DFT results

At the r2SCAN+rVV10 level, MoO2Br2 adsorbed on methylated amorphous SiO2 with 2.8 × 10¹⁴ Si-CH3/cm² and 1.4 × 10¹⁴ OH/cm² (SiOCH model) (supercell area of 1.45 nm²) (remark: one patch of a glass that a learned potential made; the slab may have a lower form) shows a closest O···H contact, O of the molecule to H of the surface of 1.88 Å and a net charge of the adsorbed molecule by Bader charge analysis of 0.03 e.
According to r2SCAN+rVV10, MoO2Cl2 adsorbed on a full inhibitor layer of CF3COOH (bound by CF3COOH + NH2* → C2O2F3* + NH3; 3.4 per nm²) on a-Si3N4 with 4.3 NH2/nm² and 4.3 NH/nm² (supercell area of 1.16 nm²) (remark: one patch of a glass that a learned potential made; the slab has a lower form) has a closest O···H contact, O of the molecule to H of the surface of 2.02 Å, a closest Mo···N contact, Mo of the molecule to N of the surface of 2.36 Å, a z(Mo, precursor) − z(top heavy atom, undisturbed layer) of -2.1 Å and a net charge of the adsorbed molecule by Bader charge analysis of -0.12 e.